DFT results

| Compound | Space group | Functional | Remark | Formation energy [eV/atom] | experiment |
|---|---|---|---|---|---|
| MgCd4O5 | No. 119 | DFT (r2SCAN) | doubtful: it includes the strain energy of another functional's geometry | -1.50 | - |
| CoPd | Pm-3m | DFT-PBEsol | - | 0.21 | - |
| HfTaN2 | No. 123 | PET-OMat-S (machine-learned potential) | - | -1.36 | - |
| silicon carbide | No. 156 | DFT (r2SCAN) | - | -0.36 | SiC (β, cubic, F-43m): formation enthalpy = -65.3 kJ/mol (298 K) |